L21 ScCu2In
functional: r2SCAN
unscreened Drude ħω_p: 4.95 eV
lowest plasmon energy: 13.25 eV
−Re(ε)/Im(ε) at a wavelength of 633 nm: 0.24
solar-weighted absorptance of an optically thick sample: 47 %
daylight transmittance of a 10 nm film: 37 %
average imaginary part of the interband relative permittivity (800–2500 nm): 18